crystal; case; functional; remark; result
α-cristobalite SiO2(101) slab terminated by 4.9 single Si–OH groups per nm² of surface; "etch step (*O)2(*S)SiF + H2O(g) → (*O)2SiF(OH) + *SH (H2O breaking the Si-S back bond; S in place of one of the site's O neighbours), 1.63 nm² surface cell"; HSE06-D3(BJ)//r²SCAN+rVV10 with a CCSD(T) cluster correction; r2SCAN+rVV10 missed its lab check on barriers; "activation barrier (from the adsorbed state) 1.92 eV; transition-state energy (relative to the separated reactants) 1.34 eV; reverse barrier 0.99 eV"
amorphous Al2O3 with 7.2 OH per nm²; reaction OH* + FC6H4NH2 → C6H5FN* + H2O, 1.11 nm² cell; ωB97M-V//r²SCAN+rVV10; "r2SCAN+rVV10 missed its lab check on barriers; one patch of a glass that a learned potential made; the slab has a lower form"; "activation barrier (from the adsorbed state) 1.70 eV; transition-state energy (relative to the separated reactants) 0.16 eV"
amorphous Si3N4 with 4.3 F and 4.3 NH per nm²; reaction F* + aniline → NHPh* + HF, 1.16 nm² cell; r²SCAN+rVV10; "this method missed its lab check on barriers; its edge-sharing tetrahedra may be unusually reactive; one patch of a glass that a learned potential made; the slab has a lower form"; "activation barrier (from the adsorbed state) 1.60 eV; transition-state energy (relative to the separated reactants) 0.68 eV"
hydrogen-passivated silicon (111) surface; reaction GeH2(g) + H* → GeH3* (insertion in a surface bond) at a surface Si atom, 1.15 nm² supercell; RPBE//r²SCAN+rVV10; "not checked against measurements; a lower path may exist"; "activation barrier (from the adsorbed state) 0.11 eV; transition-state energy (relative to the separated reactants) -0.23 eV; reverse barrier 1.42 eV"
otherwise clean Ge(001)-(2×1) surface; "reaction SiH2* → Si* + H2(g) (elimination from an adsorbed fragment; the group's H leaves with one of its own H atoms) bridging the two atoms of one dimer (Ge and Ge), 2.56 nm² surface cell"; r²SCAN+rVV10; "not checked against measurements; a higher saddle may lie on the way; the saddle covers only part of the step"; "activation barrier 1.73 eV; reverse barrier (from the adsorbed products) 0.37 eV"
hydroxylated monoclinic ZrO2(-111), with 4.5 bridging OH per nm²; reaction O-H* + Hf(MeCp)2Me(OMe) → O-Hf(MeCp)2(OMe)* + CH4 (Hf(MeCp)2Me(OMe) = methoxo(methyl)bis(methylcyclopentadienyl)hafnium), 1.33 nm² cell; optB88-vdW//r²SCAN+rVV10; "r2SCAN+rVV10 missed its lab check on barriers; includes a rearrangement of the surface; other bonds change too"; activation barrier (from the adsorbed state) 0.65 eV
clean GaN(10-10); "reaction C3H8(g) → CH(CH3)2* + H* (dissociative adsorption; CH(CH3)2 goes to the Ga atom and H to the N atom) at two bonded surface atoms (bare Ga and bare N), 1.32 nm² cell"; ωB97M-V//r²SCAN+rVV10; r2SCAN+rVV10 missed its lab check on barriers; "activation barrier (from the adsorbed state) 1.35 eV; transition-state energy (relative to the separated reactants) 0.75 eV; reverse barrier 2.63 eV; overall barrier (largest rise from any state to a later one) 1.35 eV"
clean iridium (111) surface; reaction BCl3 → BCl2* + Cl* (dissociative adsorption), 1.02 nm² surface cell; r²SCAN+rVV10; this method missed its lab check on barriers; "activation barrier (from the adsorbed state) 0.08 eV; transition-state energy (relative to the separated reactants) -1.29 eV; reverse barrier 0.42 eV; overall barrier (largest rise from any state to a later one) 0.08 eV"
Cu2O(100) surface bearing 5.6 bridging OH groups per nm², representing the native oxide of copper; "reaction CoCp2 → C10H9Co* + H* (by C-H scission; CoCp2 = bis(cyclopentadienyl)cobalt), 1.43 nm² supercell"; HSE06-D3(BJ)//r²SCAN+rVV10; "r2SCAN+rVV10 missed its lab check on barriers; a higher saddle may lie on the way"; "activation barrier (from the adsorbed state) 1.49 eV; transition-state energy (relative to the separated reactants) 0.66 eV"
clean tungsten (110) surface; reaction CoCp(CO)2 → Co(C5H5)(CO)* + CO* (dissociative adsorption), 1.13 nm² surface cell; r²SCAN+rVV10; "this method missed its lab check on barriers; no saddle was found; the barrier from the intact adsorbed state is unknown"; activation barrier (from the start of the path) 0.00 eV
otherwise hydrogen-terminated Si(001) 2x1 surface; reaction SiH3CH3(g) → SiH3* + CH3* (dissociative adsorption) at the two atoms of one dimer (bare Ge and bare Ge), 2.36 nm² surface cell; rev-vdW-DF2//r²SCAN+rVV10; r2SCAN+rVV10 missed its lab check on barriers; "activation barrier (from the adsorbed state) 1.46 eV; transition-state energy (relative to the separated reactants) 1.01 eV; reverse barrier 2.47 eV; overall barrier (largest rise from any state to a later one) 1.46 eV"
a-HfO2 with an OH site density of 6.7 sites/nm²; reaction O-H* + SiMe3(NEt2) → O-SiMe3* + HNEt2 (SiMe3(NEt2) = (diethylamino)trimethylsilane), 1.19 nm² supercell; optB88-vdW//r²SCAN+rVV10; "r2SCAN+rVV10 missed its lab check on barriers; one patch of a glass that a learned potential made; the saddle covers only part of the step"; "activation barrier (from the adsorbed state) 0.78 eV; transition-state energy (relative to the separated reactants) -0.42 eV"